Computed values

DFT (LDA) predicts that Ag1 Pd1 Pt1 Zn1 (space group I4/mmm, no. 139) has a density of states within about 0.2 eV of the Fermi energy of 0.342 states/eV per atom.